DFT results

Formula, Symmetry, Functional, Result
chalcopyrite beryllium silicon nitride, -, DFT-r2SCAN, mean phonon frequency (Be) 623 cm-1; mean phonon frequency (Si) 548 cm-1; mean phonon frequency (N) 684 cm-1
Sr3GaP3, Cmce, r²SCAN+rVV10, mean phonon frequency (Sr) 111 cm-1; mean phonon frequency (Ga) 176 cm-1; mean phonon frequency (P) 224 cm-1
cubic Ca3PCl3, Pm-3m, r²SCAN+rVV10, mean phonon frequency (Ca) 180 cm-1; mean phonon frequency (P) 253 cm-1; mean phonon frequency (Cl) 141 cm-1
tetragonal Mn3Ge, -, DFT-r2SCAN, mean phonon frequency (Mn) 206 cm-1; mean phonon frequency (Ge) 179 cm-1
Ca2MgFe(CO3)4, P-1, r²SCAN+U, mean phonon frequency (Ca) 208 cm-1; mean phonon frequency (Mg) 309 cm-1; mean phonon frequency (Fe) 201 cm-1; mean phonon frequency (C) 1015 cm-1; mean phonon frequency (O) 516 cm-1
tetragonal Co-Ni compound Co4Ni, I4/m, DFT-r2SCAN, mean phonon frequency (Co) 198 cm-1; mean phonon frequency (Ni) 201 cm-1
Sr6FeIr2O12, C2/m, r²SCAN+U, mean phonon frequency 283 cm-1; Debye temperature of the mean phonon frequency 542 K; widest phonon gap 30 cm-1; zero point energy 52.6 meV/atom; isochoric specific heat at 298 K 0.378 J/(g K)
monoclinic yttrium zinc fluoride YZnF5, C2/c, DFT-r2SCAN, mean phonon frequency (Y) 199 cm-1; mean phonon frequency (Zn) 199 cm-1; mean phonon frequency (F) 269 cm-1
KErO2, R-3m, DFT-r2SCAN, mean phonon frequency (K) 149 cm-1; mean phonon frequency (Er) 141 cm-1; mean phonon frequency (O) 375 cm-1
Ba4PtTi2O10, Cmce, DFT-r2SCAN, mean phonon frequency (Ba) 99 cm-1; mean phonon frequency (Pt) 188 cm-1; mean phonon frequency (Ti) 331 cm-1; mean phonon frequency (O) 390 cm-1
rhombohedral KPO2NH, R-3, DFT-r2SCAN, mean phonon frequency (K) 125 cm-1; mean phonon frequency (P) 609 cm-1; mean phonon frequency (O) 479 cm-1; mean phonon frequency (N) 672 cm-1; mean phonon frequency (H) 1711 cm-1
tetragonal garnet calcium metagermanate, -, DFT-r2SCAN, mean phonon frequency (Ca) 234 cm-1; mean phonon frequency (Ge) 288 cm-1; mean phonon frequency (O) 461 cm-1
Ca3WO6, R-3, DFT-r2SCAN, mean phonon frequency (Ca) 238 cm-1; mean phonon frequency (W) 186 cm-1; mean phonon frequency (O) 429 cm-1
GeOSe, P21/c, r²SCAN+rVV10, mean phonon frequency (Ge) 249 cm-1; mean phonon frequency (O) 450 cm-1; mean phonon frequency (Se) 144 cm-1
orthorhombic strontium actinium iron oxide Sr3AcFe2O8, Amm2, r²SCAN+U, mean phonon frequency 276 cm-1; Debye temperature of the mean phonon frequency 529 K; widest phonon gap 0 cm-1; zero point energy 51.3 meV/atom; isochoric specific heat at 298 K 0.404 J/(g K)
tetragonal HfZrSi2O8, I-4m2, DFT-r2SCAN, mean phonon frequency (Hf) 166 cm-1; mean phonon frequency (Zr) 242 cm-1; mean phonon frequency (Si) 602 cm-1; mean phonon frequency (O) 512 cm-1
orthorhombic thulium ruthenium silicide TmRuSi, Pnma, DFT-r2SCAN, mean phonon frequency (Tm) 106 cm-1; mean phonon frequency (Ru) 157 cm-1; mean phonon frequency (Si) 300 cm-1
orthorhombic sodium tantalate, Pnma, DFT-r2SCAN, mean phonon frequency (Na) 176 cm-1; mean phonon frequency (Ta) 177 cm-1; mean phonon frequency (O) 425 cm-1
triclinic ordered Ga0.5Al1.5O3, P-1, DFT-r2SCAN, mean phonon frequency (Ga) 265 cm-1; mean phonon frequency (Al) 437 cm-1; mean phonon frequency (O) 526 cm-1
trigonal strontium manganese iridium oxide SrMnIrO6, P312, r²SCAN+U, mean phonon frequency (Sr) 125 cm-1; mean phonon frequency (Mn) 325 cm-1; mean phonon frequency (Ir) 195 cm-1; mean phonon frequency (O) 454 cm-1
monoclinic PdGeSeS2, C2/m, r²SCAN+rVV10, mean phonon frequency (Pd) 151 cm-1; mean phonon frequency (Ge) 203 cm-1; mean phonon frequency (Se) 170 cm-1; mean phonon frequency (S) 264 cm-1
YNi4As2, P42/mnm, DFT-r2SCAN, mean phonon frequency (Y) 157 cm-1; mean phonon frequency (Ni) 172 cm-1; mean phonon frequency (As) 193 cm-1
trigonal CsFe3(SeO3)2F6, P-3m1, r²SCAN+U, mean phonon frequency (Cs) 55 cm-1; mean phonon frequency (Fe) 270 cm-1; mean phonon frequency (Se) 252 cm-1; mean phonon frequency (O) 443 cm-1; mean phonon frequency (F) 272 cm-1
Ni2MnSnO6, R3, r²SCAN+U, mean phonon frequency (Ni) 234 cm-1; mean phonon frequency (Mn) 330 cm-1; mean phonon frequency (Sn) 206 cm-1; mean phonon frequency (O) 464 cm-1